compound  space group  system  theory  E_vac − E_CBM [eV]
AgLa3O6(110) surface  P2/m, no. 10  thickness t = 6.4 Å  HSE06  3.5